Simulation summary

Within r2SCAN+rVV10, CuC2O2N4H (P212121) is found to have a net magnetic moment of 0.00 μB/atom.

Within r2SCAN meta-GGA, Hf4TlC3 (P63/mmc) is found to have a net magnetic moment of 0.00 μB/atom.

Within r2SCAN meta-GGA, intermetallic Tb2Cu3Ga5 (P-4m2) (remark: 4f moments left out) is found to have a net magnetic moment of 0.00 μB/atom.

intermetallic Sc4ZrNi2Bi (I4/mcm) was studied in r2SCAN meta-GGA (remark: the magnetic order is undecided), where its net magnetic moment equals 0.04 μB/atom.

magnesium cadmium tin telluride (Mg11Cd4SnTe16) (I-42m) was studied in HSEsol, where its net magnetic moment equals 0.00 μB/atom.

palladium boride (Pd2B) (Pnnm) was studied in r2SCAN meta-GGA, where its net magnetic moment equals 0.00 μB/atom.

Within r2SCAN meta-GGA, Sc2Ru12P7 (P-6) is found to have a net magnetic moment of 0.00 μB/atom.

Within r2SCAN+rVV10, uranium zirconium nitride (UZrN2) (R-3m) is found to have a net magnetic moment of 0.53 μB/atom.

RhGeTe4 (C2/m) was studied in r2SCAN+rVV10, where its net magnetic moment equals 0.00 μB/atom.

intermetallic MgPd4Au (Cmmm) was studied in r2SCAN meta-GGA, where its net magnetic moment equals 0.00 μB/atom.

Within r2SCAN meta-GGA, orthorhombic NdCrO3 (remark: 4f moments left out) is found to have a net magnetic moment of 0.00 μB/atom.

calcium bismuth telluride (Ca2Bi2Te5) (P-3m1) was studied in r2SCAN+rVV10, where its net magnetic moment equals 0.00 μB/atom.